RuMo (P4/mmm, No. 123) | DFT-PBE | N(E) within ~0.2 eV of E_F: 1.061 states/eV per atom | average band velocity magnitude at E_F: 6.044 10⁵ m/s